Formula  Symmetry  Functional  V/N [A^3/atom]
monoclinic ordered Sn0.3Ge0.4Si0.3  Cm, #8  DFT-PBEsol  25